Crystal & Space group & Method & Result \\
\hline
orthorhombic AlCaHO$_5$Si & P2$_1$2$_1$2$_1$ & DFT-r2SCAN & average Bader volume of Ca 11.1 Å^3; average Bader volume of Al 3.2 Å^3; average Bader volume of H 1.1 Å^3; average Bader volume of Si 2.8 Å^3; average Bader volume of O 13.4 Å^3 \\
cubic AgF$_6$Se & Fm$\bar{3}$m & DFT-r2SCAN & ε$_2$^inter(0.5 eV) 0.00; ε$_2$^inter(0.75 eV) 0.00; ε$_2$^inter(1 eV) 0.12; ε$_2$^inter(1.25 eV) 2.0; ε$_2$^inter(1.5 eV) 6.1; ε$_2$^inter(2 eV) 0.22 \\